{"formula": "Ta3SbS10", "sg": "P4mm", "xc": "LDA", "density of states within about 0.4 eV of the Fermi level [states/eV per atom]": 0.288}
{"formula": "RuCo2NiSi8", "sg": "No. 160", "case": "ε = -4.5% along [11-20], all other strain components zero", "xc": "r²SCAN", "density of states within about 0.4 eV of the Fermi level [states/eV per atom]": 0.269, "energy relative to the unstrained cell [meV/atom]": 25.11, "uniaxial stress, positive in tension [GPa]": -13.80}